First-principles data

We ran PBE+U on Gd10RhCd3 in P6_3/mmc, no. 194 and found that its lattice constant a is 9.779 Å and its lattice constant c is 9.962 Å.
We ran PBE on CsB2C6 in Amm2 and found that its lattice constant a is 6.139 Å, its lattice constant b is 5.107 Å, its lattice constant c is 9.058 Å, its density is 2.650 g/cm³ and its mean distance to the nearest neighbour is 1.664 Å.